First-principles data

According to PBE, In4AlGaP2As4 (P1) (remark: doubtful: it includes the strain energy of another functional's geometry) has a mixing energy relative to In2GaPAs2 and In2AlPAs2 in the Cm structure of 0.336 meV/atom.